{"compound": "an As dangling bond (backed by one Al, one Ga and one In) near the interface of Al2O3 on As-terminated In0.5Ga0.5As(001)", "system": "1.1 Å into the In0.5Ga0.5As from interface 1, the upper As-terminated (001) face of In0.5Ga0.5As against Al2O3", "method": "DFT (r2SCAN)", "remark": "one site in one model; one charge is only metastable; the same calculation in HSE06 failed its lab check on Si and SiC", "transition level above valence band of In0.5Ga0.5As (+1/0) [eV]": 0.28, "transition level above valence band of In0.5Ga0.5As (0/-1) [eV]": 0.41}